At the PBEsol level, Fe<sub>2</sub>Ni(10-11) (space group P-3m1) (7.9 Å thick film) shows a surface energy γ of 2.4 J/m^2. At the PBEsol level, the (10-10) surface of ScInN2 (space group R-3m) (4.7 Å film) shows a surface energy γ of 2.5 J/m^2. At the LDA level, beta-Ga<sub>2</sub>O<sub>3</sub>(001) (space group C2/m) (22.6 Å thick film) (remark: doubtful: it includes the strain energy of another functional's geometry) shows a surface energy γ of 1.5 J/m^2. At the MACE-MPA-0 (machine-learned potential) level, ordered In<sub>0.6</sub>Ga<sub>0.4</sub>As<sub>0.8</sub>Sb<sub>0.2</sub>(100) (space group Imm2) (8.5 Å thick film) shows a surface energy γ of 0.4 J/m^2. At the PET-OMat-S (machine-learned potential) level, PtInGa(110) (space group F-43m) (8.8 Å thick film) shows a surface energy γ of 0.7 J/m^2. According to PET-OMAD-S (machine-learned potential), BaHgPb(001) (space group C2/m) (6.1 Å thick film) has a surface energy γ of 0.4 J/m^2. According to RPBE, CaAl<sub>2</sub>Si<sub>2</sub>(11-20) (space group P-3m1) (4.2 Å thick film) (remark: doubtful: it includes the strain energy of another functional's geometry) has a surface energy γ of 0.8 J/m^2. According to BLYP, B27 TiSi(001) (5.0 Å thick film) (remark: doubtful: it includes the strain energy of another functional's geometry) has a surface energy γ of 1.9 J/m^2. At the PET-MAD-S 1.6 (machine-learned potential) level, Au<sub>3</sub>Cu(111) (space group Pm-3m) (4.6 Å thick film) shows a surface energy γ of 0.9 J/m^2. At the MACE-MPA-0 (machine-learned potential) level, the (110) surface of rock-salt SnTe (space group Fm-3m) (11.3 Å film) shows a surface energy γ of 0.3 J/m^2. According to SevenNet-l3i5 (machine-learned potential), NbVO<sub>5</sub>(100) (space group Pmn2<sub>1</sub>) (9.3 Å thick film) has a surface energy γ of 0.5 J/m^2. According to PET-OMat-S (machine-learned potential), the (111) surface of fluorite-type CoSi2 (space group Fm-3m) (6.1 Å film) has a surface energy γ of 1.3 J/m^2. At the PBEsol level, TaAs<sub>2</sub>(100) (space group C2/m) (4.1 Å thick film) shows a surface energy γ of 1.3 J/m^2. At the SevenNet-l3i5 (machine-learned potential) level, B1 InN(001) (20.9 Å thick film) shows a surface energy γ of 0.6 J/m^2. At the PBE level, Ca<sub>2</sub>PtZn(010) (space group Amm2) (6.3 Å thick film) shows a surface energy γ of 0.7 J/m^2. According to PBEsol, MnP-type PdSi(010) (6.9 Å thick film) has a surface energy γ of 1.6 J/m^2. According to SevenNet-0 (machine-learned potential), ordered AlP<sub>0.5</sub>As<sub>0.5</sub>(11-20) (space group R3m) (5.9 Å thick film) has a surface energy γ of 0.7 J/m^2. According to PBE, TiAu<sub>4</sub>(110) (space group I4/m) (13.6 Å thick film) (remark: doubtful: it includes the strain energy of another functional's geometry) has a surface energy γ of 1.0 J/m^2. According to revPBE, Al<sub>3</sub>Ag(111) (space group Pm-3m) (9.3 Å thick film) (remark: doubtful: it includes the strain energy of another functional's geometry) has a surface energy γ of 0.4 J/m^2. According to PBE, Ru<sub>2</sub>PtNi(110) (space group P4mm) (9.5 Å thick film) has a surface energy γ of 2.5 J/m^2. At the SevenNet-l3i5 (machine-learned potential) level, the (001) surface of CoFe (space group Imma) (11.9 Å film) shows a surface energy γ of 2.6 J/m^2. At the PBEsol level, SrCd<sub>2</sub>Sb<sub>2</sub>(11-20) (space group P-3m1) (9.4 Å thick film) shows a surface energy γ of 0.5 J/m^2. At the PET-MAD-S 1.6 (machine-learned potential) level, marcasite-type RuSb<sub>2</sub>(010) (space group Pnnm) (10.0 Å thick film) shows a surface energy γ of 1.2 J/m^2. At the LDA level, chalcopyrite CuInS<sub>2</sub>(110) (3.9 Å thick film) (remark: doubtful: it includes the strain energy of another functional's geometry) shows a surface energy γ of 0.5 J/m^2.